HSE06 predicts that TiZn2O4 (C2/m) (on the lattice of Zn2HfO4) has a computed smallest direct gap of 3.823 eV. In experiments on unstrained TiZn2O4 (cubic inverse spinel, Fd-3m), the optical gap is 3.56 eV (direct Tauc plot, phase assigned within multiphase powder, diffuse reflectance Tauc plot).
HSE06 gives AlLiS2 (R-3m) (on the lattice of LiRhS2) a computed smallest direct gap of 3.970 eV.
M05-2X predicts that 9R perovskite BaSiO3 (-3% uniaxial strain along [1-100]) has a computed smallest direct gap of 9.536 eV.
PBEsol gives SnSc2PbO6 (R3) a computed smallest direct gap of 2.309 eV.